{"formula": "Bi2SrS4", "sg": "No. 166", "xc": "r2SCAN+D3(BJ)", "bulk modulus [GPa]": 38}
{"formula": "Nb2Se", "sg": "P4/nmm", "xc": "HSE06+D3(BJ)", "bulk modulus [GPa]": 131}